Computed values

With GGA-PBEsol, we obtain for LaRhC<sub>2</sub> in Amm2, #38 an Allen–Dynes logarithmic average frequency of 25.7 meV and a λ × mean-squared phonon energy of 368 meV².
Calculations on RaSr in Pm-3m with GGA-PBEsol yield an Allen–Dynes logarithmic average frequency of 3.7 meV and a λ × mean-squared phonon energy of 6 meV².
With GGA-PBEsol, we obtain for ZrBeB in Immm an Allen–Dynes logarithmic average frequency of 35.0 meV, an intrinsic London penetration depth of 53 nm, a ξ<sub>0</sub> (clean limit) of 1027 nm and a λ × mean-squared phonon energy of 813 meV².
With GGA-PBEsol, we obtain for HfBeB in P63/mmc an Allen–Dynes logarithmic average frequency of 31.7 meV, an intrinsic London penetration depth of 40 nm, a ξ<sub>0</sub> (clean limit) of 1297 nm and a λ × mean-squared phonon energy of 879 meV².
With GGA-PBEsol, we obtain for HfTaTc in I4mm, #107 an Allen–Dynes logarithmic average frequency of 16.6 meV and a λ × mean-squared phonon energy of 97 meV².
With GGA-PBEsol, we obtain for SbSe<sub>2</sub> in P-3m1, #164 an Allen–Dynes logarithmic average frequency of 7.3 meV, an intrinsic London penetration depth of 60 nm, a ξ<sub>0</sub> (clean limit) of 53 nm, a relative width of the superconducting gap distribution on the Fermi surface of 39 % and a λ × mean-squared phonon energy of 137 meV².
With GGA-PBEsol, we obtain for Nb<sub>6</sub>CuGe in Pm-3, #200 an Allen–Dynes logarithmic average frequency of 10.4 meV, an intrinsic London penetration depth of 104 nm, a ξ<sub>0</sub> (clean limit) of 3 nm, a relative width of the superconducting gap distribution on the Fermi surface of 37 % and a λ × mean-squared phonon energy of 489 meV².
Calculations on PdIn2Te3 in R-3m with GGA-PBEsol yield an Allen–Dynes logarithmic average frequency of 7.8 meV, an intrinsic London penetration depth of 51 nm, a ξ<sub>0</sub> (clean limit) of 283 nm, a relative width of the superconducting gap distribution on the Fermi surface of 37 % and a λ × mean-squared phonon energy of 65 meV².
Calculations on HfTiZn in I4mm, #107 with GGA-PBEsol yield an Allen–Dynes logarithmic average frequency of 12.8 meV, an intrinsic London penetration depth of 63 nm, a ξ<sub>0</sub> (clean limit) of 136 nm, a relative width of the superconducting gap distribution on the Fermi surface of 35 % and a λ × mean-squared phonon energy of 186 meV².
Calculations on La<sub>3</sub>Sb<sub>2</sub>Te in Immm, #71 with GGA-PBEsol yield an Allen–Dynes logarithmic average frequency of 12.7 meV and a λ × mean-squared phonon energy of 36 meV².
Calculations on michenerite (BiPdTe) with GGA-PBEsol yield an Allen–Dynes logarithmic average frequency of 9.3 meV, an intrinsic London penetration depth of 63 nm, a ξ<sub>0</sub> (clean limit) of 3101 nm and a λ × mean-squared phonon energy of 53 meV².
With GGA-PBEsol, we obtain for NaGa<sub>2</sub> in Imma, #74 an Allen–Dynes logarithmic average frequency of 9.7 meV, an intrinsic London penetration depth of 57 nm, a ξ<sub>0</sub> (clean limit) of 111 nm, a relative width of the superconducting gap distribution on the Fermi surface of 22 % and a λ × mean-squared phonon energy of 142 meV².
With GGA-PBEsol, we obtain for LiMgPtSi in F-43m an Allen–Dynes logarithmic average frequency of 13.2 meV, an intrinsic London penetration depth of 37 nm, a ξ<sub>0</sub> (clean limit) of 788 nm, a relative width of the superconducting gap distribution on the Fermi surface of 26 % and a λ × mean-squared phonon energy of 255 meV².
Calculations on Nb<sub>5</sub>Bi<sub>2</sub> in I4/mmm, #139 with GGA-PBEsol yield an Allen–Dynes logarithmic average frequency of 12.8 meV, an intrinsic London penetration depth of 58 nm, a ξ<sub>0</sub> (clean limit) of 173 nm, a relative width of the superconducting gap distribution on the Fermi surface of 74 % and a λ × mean-squared phonon energy of 178 meV².
With GGA-PBEsol, we obtain for TiBe in Pm-3m an Allen–Dynes logarithmic average frequency of 23.7 meV and a λ × mean-squared phonon energy of 107 meV².
With GGA-PBEsol, we obtain for ThIn<sub>3</sub> in Pm-3m, #221 an Allen–Dynes logarithmic average frequency of 10.4 meV and a λ × mean-squared phonon energy of 42 meV².
Calculations on ScNi<sub>2</sub>Si<sub>2</sub> in I4/mmm, #139 with GGA-PBEsol yield an Allen–Dynes logarithmic average frequency of 22.0 meV and a λ × mean-squared phonon energy of 265 meV².
With GGA-PBEsol, we obtain for LiRhIn<sub>2</sub> in Fm-3m, #225 an Allen–Dynes logarithmic average frequency of 11.7 meV and a λ × mean-squared phonon energy of 93 meV².
Calculations on Pd<sub>3</sub>TlInSe<sub>2</sub> in R-3m, #166 with GGA-PBEsol yield an Allen–Dynes logarithmic average frequency of 7.8 meV, an intrinsic London penetration depth of 79 nm, a ξ<sub>0</sub> (clean limit) of 1743 nm and a λ × mean-squared phonon energy of 61 meV².
With GGA-PBEsol, we obtain for AcRu2As2 in I4/mmm an Allen–Dynes logarithmic average frequency of 10.1 meV, an intrinsic London penetration depth of 63 nm, a ξ<sub>0</sub> (clean limit) of 106 nm, a relative width of the superconducting gap distribution on the Fermi surface of 79 % and a λ × mean-squared phonon energy of 154 meV².
With GGA-PBEsol, we obtain for Ta<sub>2</sub>Nb in Cmme, #67 an Allen–Dynes logarithmic average frequency of 12.9 meV, an intrinsic London penetration depth of 34 nm, a ξ<sub>0</sub> (clean limit) of 36 nm, a relative width of the superconducting gap distribution on the Fermi surface of 23 % and a λ × mean-squared phonon energy of 243 meV².
With GGA-PBEsol, we obtain for LiZrRuSn in F-43m, #216 an Allen–Dynes logarithmic average frequency of 17.4 meV, an intrinsic London penetration depth of 67 nm, a ξ<sub>0</sub> (clean limit) of 29 nm, a relative width of the superconducting gap distribution on the Fermi surface of 24 % and a λ × mean-squared phonon energy of 328 meV².
With GGA-PBEsol, we obtain for BaPdHg in P6<sub>3</sub>/mmc, #194 an Allen–Dynes logarithmic average frequency of 5.0 meV and a λ × mean-squared phonon energy of 17 meV².
With GGA-PBEsol, we obtain for Ti<sub>3</sub>Cd<sub>2</sub> in I4/mmm, #139 an Allen–Dynes logarithmic average frequency of 20.2 meV, an intrinsic London penetration depth of 70 nm, a ξ<sub>0</sub> (clean limit) of 2891 nm, a λ × mean-squared phonon energy of 195 meV² and a thermodynamic critical field μ₀H_c(T = 0 K) of 1 mT.